First-principles data

Within rev-vdW-DF2, the v_Ti× defect in Ti₆Ru₇Al₁₆ in #225 (29-atom supercell) is found to have a density of states within about 0.4 eV of the Fermi level of 0.626 states/eV per atom.

The Sb_Mo defect in TaWMoN₃ in #143 (substitution level 1/6) was studied in PBEsol, where its density of states within about 0.4 eV of the Fermi level equals 0.532 states/eV per atom.

Within mBEEF, AlB2-type NbB₂ in #191 is found to have a density of states within about 0.4 eV of the Fermi level of 0.319 states/eV per atom.

Within HSE06, the As_Ge defect (site 1 of 3) in Si₈C₅Ge₃ in #8 (substitution level 1/6) is found to have a density of states within about 0.4 eV of the Fermi level of 0.101 states/eV per atom.

Ti₅Co₄Pd in #123 was studied in r2SCAN, where its density of states within about 0.4 eV of the Fermi level equals 0.804 states/eV per atom, its spin polarisation near the Fermi level equals 36.19 % and its largest spin moment on one atom equals 1.436 μB.

A neutral Hf vacancy (15-fold site) in Hf5AlSn2 in C2/c (32-atom cell) was studied in r²SCAN+SOC, where its density of states within about 0.4 eV of the Fermi level equals 0.769 states/eV per atom.

The Cu_Ni defect (next to 4 Fe, 5 Ni and 3 Pt) in Fe₃Co₂Pt₃Ni₄ in #6 (substitution level 1/8) was studied in HSE12, where its density of states within about 0.4 eV of the Fermi level equals 0.231 states/eV per atom, its spin polarisation near the Fermi level equals -25.47 %, its net spin moment of the cell equals 36.18 μB and its largest spin moment on one atom equals 3.574 μB.

Within PBEsol, CuInTe₂ in #160 is found to have a density of states within about 0.4 eV of the Fermi level of 0.151 states/eV per atom.

Within LDA, the v_Ti× defect (14-fold site) in Ti₂Al in #194 (36-atom supercell) is found to have a density of states within about 0.4 eV of the Fermi level of 1.080 states/eV per atom.

Within HSE06, Li2CuRhO4 in P2/m is found to have a density of states within about 0.4 eV of the Fermi level of 0.127 states/eV per atom, a spin polarisation near the Fermi level of 8.31 % and a largest spin moment on one atom of 0.596 μB.

Within r²SCAN+SOC, NbPt₃ in #11 is found to have a density of states within about 0.4 eV of the Fermi level of 0.487 states/eV per atom.

Within r2SCAN, Ti₆CuGa₂ in #189 is found to have a density of states within about 0.4 eV of the Fermi level of 1.048 states/eV per atom.